DFT results

Formula, Space group, Functional, HSE06 conduction-band-edge Rashba constant [eV Å], Rashba parameter at the valence band maximum (HSE06) [eV Å], HSE06-calculated overall uniaxial share of spin polarisation at the conduction band edge [%], Eg^dir − Eg (HSE06+SOC) [eV], Overall single-axis fraction of the VBM spin texture (HSE06) [%], "ΔE_valley (VBM, HSE06) [meV]"
AgGaHgTe3, "C222_1, #20", HSE06 with spin-orbit coupling, 0.22, 0.17, 72, 0.00, 53, 0.000